At the SOGGA level, MgAg2SnS4 (space group P-42m) shows a conduction-band effective mass of 0.12 m_0.
At the r²SCAN+rVV10 level, LaNiGe (space group P4/nmm, #129) (using the LaRuGe cell parameters) shows a density of states within about 0.2 eV of the Fermi energy of 0.734 states/eV per atom.
At the MACE-MPA-0 (machine-learned potential) level, V<sub>2</sub>Al<sub>3</sub>Zn<sub>3</sub> (space group C222, #21) shows a B<sub>0</sub> of 114 GPa.
According to PBEsol, Al5PAsSb3 (space group R3m) has an orientationally averaged effective hole mass (harmonic average) of 0.211 m_0.
At the rVV10 level, YLu<sub>3</sub>Zn<sub>2</sub>In<sub>2</sub> (space group I4mm, #107) shows a theoretical VBM–CBM gap of 0.00 eV.
At the HSE06 level, chromium(II) sulfide (CrS) (space group P6<sub>3</sub>/mmc, #194) (using the CrSe cell parameters) (remark: without LO-TO splitting) shows a top zone-centre optical mode of 243 cm-1.
At the GW (G0W0@r²SCAN) level, HP-bismuth oxide (biaxially strained by +1.6% in the (0001) plane, cell otherwise fixed) shows a theoretical minimum direct band gap of 2.484 eV. In the lab, unstrained Bi2O3 (β, tetragonal, P-421c) shows a band gap of 2.58 eV.
At the PBEsol level, Al<sub>3</sub>N<sub>2</sub>P (space group P3m1, #156) shows a B<sub>0</sub> of 130 GPa.